Task: estimate the HISS + transition-state theory with a kT/h prefactor result for a Ge dangling bond back-bonded to three O atoms near the GeO2/Ge(001) interface (3.7 Å into the amorphous GeO2 from interface 2, total charge 0, reaction: Ge-H → bare Ge + H on a nearby anion) (remark: one path at one site in one model; not checked against measurements).
Answer: log₁₀ of the forward reaction rate (s⁻¹) including zero-point energy at 125 °C -3.4 and log₁₀ of the forward reaction rate (s⁻¹) including zero-point energy at 400 °C 3.5

Q: What does PBE0-D3(BJ) give for gaseous MoCpEt(CO)3?
A: The dipole moment μ is 3.92 D, the ε_HOMO is -6.39 eV, the calculated E_gap (HOMO-LUMO) is 5.13 eV, the zero-point energy (ZPE) is 462.6 kJ mol⁻¹, the standard molar entropy at 298 K is 500 J/(mol K) and the harmonic ν̃ of the most intense IR band is 2040 cm⁻¹.

Q: What does r2SCAN-D4//ωB97X-D3(BJ) give for gaseous MoS2⁻ (quartet, anion of: molybdenum disulfide) (remark: the doublet is spin-contaminated, so the true gap may differ much)?
A: The electronic energy of the doublet relative to the quartet is 0.50 eV.

Task: estimate the LDA result for a rutile (001) TiO2/GeO2 SL (1 and 3 cation planes in turn, stress-free, space group Cmmm, the ideal rutile cell's axes a ≤ b) (remark: the same calculation in PBEsol on the r2SCAN+rVV10 structure missed its lab check).
Answer: electronic dielectric constant along a 4.89, high-frequency dielectric constant along b 4.89 and c-axis electronic dielectric constant 5.54